Calculated properties

GaZrSe (I4/mmm); r2SCAN meta-GGA; reflectance at 450 nm 41 %; reflectance at 550 nm 42 %; reflectance at 633 nm 46 %; reflectance at 650 nm 47 %